Calculated properties

We ran CCSD(T)//ωB97X-D3(BJ) on the homogeneous gas reaction in which SnCl2 and BBr3 swap ligands to yield SnBrCl and BBr2Cl (remark: not checked against measurements; its basis overbinds saddles with such heavy atoms, so the barrier is probably too low) and found that its 298 K enthalpy of the transition structure for elementary step 1 of 2 on the singlet PES relative to infinitely separated reactants is -15.5 kJ mol⁻¹.